Ta3WCN3 [Pm] | PBEsol | E_f -1.01 eV atom⁻¹
RbK2LaBr6 [R3] | MACE-MPA-0+D3(BJ) (machine-learned potential) | C44 3.47 GPa | νH 0.375 | vL (polycrystal) 2.310 km/s | transverse sound velocity vt of the polycrystalline aggregate 1.034 km/s | Debye temperature from elastic constants 100.9 K
Ti3Hf [P63/mmc] | r2SCAN | theoretical band gap Eg 0.00 eV
iron rhodium fluoride (FeRhF6) [R-3] | PBEsol | compression modulus 34 GPa
intermetallic TaZr2Mn [Immm] | HSE06 | E_f 0.47 eV atom⁻¹
alpha-antimony telluride, +1.2% shear strain between [11-20] and [0001] | HSE06+D3(BJ) | theoretical smallest direct gap 0.174 eV | E_strain 0.606 meV/atom | τ 0.562 GPa
intermetallic Ni5Pd3Ag2 [C2] | r²SCAN+rVV10 | theoretical band gap Eg 0.00 eV
zinc silicon nitride (ZnSiN2) [R3m], at 9 GPa | HSE06 | theoretical band gap Eg 2.24 eV
intermetallic Fe6Co4MnNi [C2/m] | PET-OMat-S (machine-learned potential) | compression modulus 162 GPa
intermetallic TaMnRh2 [P4/mmm] | r2SCAN (remark: doubtful: it relaxed to a cell whose proportions differ from the given one's by over 8%; without LO-TO splitting) | highest Γ-point phonon frequency 251 cm⁻¹
Ga4PAs2Sb [P-42m] | PET-OMAD-S (machine-learned potential) | VRH shear modulus G 37.25 GPa | Hill-averaged Young's modulus 93.06 GPa | C11 96.38 GPa | C12 43.78 GPa | C13 45.40 GPa | C33 94.92 GPa
MgCd3O4 [P-43m] | GAM | theoretical smallest direct gap 0.690 eV